{"formula": "Hf5Si4", "sg": "P41212, no. 92", "case": "absolute temperature 300 K", "xc": "r²SCAN", "median heat-carrier MFP [nm]": 130, "median group velocity of heat-carrying phonons [km/s]": 2.8, "median relaxation time τ of the heat carriers [ps]": 45}
{"formula": "Cs3Tb2Br9", "sg": "R-3c", "case": "at 300 K", "xc": "r²SCAN+rVV10", "median heat-carrier MFP [nm]": 4.5, "median group velocity of heat-carrying phonons [km/s]": 1.2, "median relaxation time τ of the heat carriers [ps]": 3.7}